Q: What does PET-MAD-S 1.6 (machine-learned potential) give for HfTaMoC3 [C2/m]?
A: The enthalpy of formation is -0.62 eV atom⁻¹.

Task: estimate the PBE result for Pb₂SnSe₂Te [I4mm] (remark: doubtful: it includes the strain energy of another functional's geometry).
Answer: enthalpy of formation -0.43 eV atom⁻¹

Task: estimate the revTPSS result for V2Mn3CoGa2 [R3m] (remark: doubtful: it includes the strain energy of another functional's geometry).
Answer: enthalpy of formation -0.34 eV atom⁻¹

Task: estimate the vdW-DF-C09 result for Ba₂LaSbO₆ [R3̄].
Answer: enthalpy of formation -2.94 eV atom⁻¹

Q: What does PBEsol give for InSn [P6₃/mmc]?
A: The enthalpy of formation is 0.07 eV atom⁻¹.

Q: What does PBE give for TaSbSe₅ [Pm]?
A: The enthalpy of formation is -0.28 eV atom⁻¹.

Q: What does PET-OMat-S (machine-learned potential) give for W₂Cu [Fm3̄m]?
A: The enthalpy of formation is 1.09 eV atom⁻¹.

Q: What does PBEsol give for ScGa2AlN4 [P-42m]?
A: The enthalpy of formation is -1.06 eV atom⁻¹.

Task: estimate the rVV10 result for WMoO₆ [P2₁/m].
Answer: enthalpy of formation -2.17 eV atom⁻¹

Q: What does PBE give for Hf₂FeRh₅B₂ [P4/mbm]?
A: The enthalpy of formation is -0.69 eV atom⁻¹.

Task: estimate the MACE-MPA-0 (machine-learned potential) result for Cd₄SSeTe₂ [P3m1].
Answer: enthalpy of formation -0.54 eV atom⁻¹

Task: estimate the revPBE+D3(BJ) result for Hg2ZnCd3SSe5 [P3m1].
Answer: enthalpy of formation -0.42 eV atom⁻¹

Task: estimate the PBE result for Ba2NiGe3 [Fddd].
Answer: enthalpy of formation -0.53 eV atom⁻¹

Q: What does r2SCAN give for Ru₉Rh [P6̄m2]?
A: The enthalpy of formation is 0.00 eV atom⁻¹.

Task: estimate the MACE-MPA-0 (machine-learned potential) result for AuCuIn [P3m1].
Answer: enthalpy of formation 0.01 eV atom⁻¹

Task: estimate the r2SCAN+D3(BJ) result for CsTlIF₂ [Imm2].
Answer: enthalpy of formation -1.99 eV atom⁻¹

Q: What does SCAN give for SnGeTe₂ [C2/m] (C2/m order) (remark: doubtful: it includes the strain energy of another functional's geometry)?
A: The enthalpy of formation is -0.10 eV atom⁻¹.

Task: estimate the MACE-MPA-0 (machine-learned potential) result for In₂TeS [P4/mmm].
Answer: enthalpy of formation -0.09 eV atom⁻¹

Q: What does LDA give for Rb₂Cs₂PBr [R3̄m]?
A: The enthalpy of formation is -0.83 eV atom⁻¹.

Task: estimate the r2SCAN result for MgCdCu2O4 [Pm].
Answer: enthalpy of formation -1.26 eV atom⁻¹

Task: estimate the PBEsol result for Pb₃SnTi₂O₉ [P4/mmm].
Answer: enthalpy of formation -2.03 eV atom⁻¹

Task: estimate the PET-OMat-S (machine-learned potential) result for layered Cs₃Sb₂I₉.
Answer: enthalpy of formation -1.04 eV atom⁻¹

Task: estimate the PBE+U result for Mn₄NiO₅ [Amm2].
Answer: enthalpy of formation -1.76 eV atom⁻¹

Q: What does PBE+D3(BJ) give for GeSi₃O₈ [R3m] (remark: doubtful: it includes the strain energy of another functional's geometry)?
A: The enthalpy of formation is -2.33 eV atom⁻¹.

Q: What does PBEsol give for Ba₂SbNbO₆ [P4/mmm]?
A: The enthalpy of formation is -2.52 eV atom⁻¹.

Task: estimate the PBE result for FeV₂C₂ [Pnnm].
Answer: enthalpy of formation -0.11 eV atom⁻¹

Q: What does PBEsol give for Si7Ge3Sn4 [R3m]?
A: The enthalpy of formation is 0.13 eV atom⁻¹.

Q: What does PW91 give for Sn₆Pb₅Si [P1]?
A: The enthalpy of formation is 0.18 eV atom⁻¹.

Q: What does LDA give for rock-salt VC [Fm3̄m]?
A: The enthalpy of formation is -0.54 eV atom⁻¹.
Experimentally, it has a formation enthalpy of -100.83 kJ/mol, or -0.52254 eV/atom (298 K).

Task: estimate the PBE result for Zn₃HgSe₄ [Pm] (remark: doubtful: it includes the strain energy of another functional's geometry).
Answer: enthalpy of formation -0.56 eV atom⁻¹

Q: What does PBEsol give for GaInAsSb [Pmm2]?
A: The enthalpy of formation is -0.13 eV atom⁻¹.

Q: What does WC give for AlSn₂N [P6₃/mmc]?
A: The enthalpy of formation is 0.25 eV atom⁻¹.